First-principles data

We ran evGW0@r2SCAN on OsO4 (I-42m) and found that its calculated smallest direct gap is 7.449 eV.